Simulation summary

Within DFT (r2SCAN), intermetallic CaAg$_{5}$In(210) in Pnma is found to have an E$_{surf}$ of 0.90 J/m^2.

Within DFT (r2SCAN), the (10-10) surface of Rh3BSb in P63/mmc is found to have an E$_{surf}$ of 1.54 J/m^2.

Within DFT (r2SCAN), intermetallic FeNi$_{4}$(010) in Cmmm is found to have an E$_{surf}$ of 2.51 J/m^2.

olivine-type dicalcium germanate(121) was studied in DFT (r2SCAN), where its E$_{surf}$ equals 1.11 J/m^2.

A (100)-oriented surface of copper indium selenide (CuIn$_{3}$Se$_{5}$) in P1 was studied in r2SCAN+rVV10, where its E$_{surf}$ equals 0.60 J/m^2.

A (211)-oriented surface of tetraphosphorus hexaoxide (P$_{4}$O$_{6}$) in I-43m was studied in r2SCAN+rVV10, where its E$_{surf}$ equals 0.08 J/m^2.

hexagonal dilithium peroxide(20-21) was studied in DFT (r2SCAN) (remark: may be polar), where its E$_{surf}$ equals 0.98 J/m^2.

Within DFT (r2SCAN), intermetallic ErRhSn(10-11) in P-62m is found to have an E$_{surf}$ of 1.36 J/m^2.

A (210)-oriented surface of thorium diarsenide (ThAs$_{2}$) in Pnma was studied in DFT (r2SCAN), where its E$_{surf}$ equals 0.97 J/m^2.

Within DFT (r2SCAN), the (120) surface of Ag7Cd16InGa8S32 in Cm is found to have an E$_{surf}$ of 0.42 J/m^2.

A (100)-oriented surface of mercury beryllium telluride (Hg$_{2}$BeTe$_{3}$) in Cmc2$_{1}$ was studied in r2SCAN+rVV10, where its E$_{surf}$ equals 0.25 J/m^2.

Within r2SCAN+rVV10, the (221) surface of In32GeP31 in P-43m is found to have an E$_{surf}$ of 1.05 J/m^2.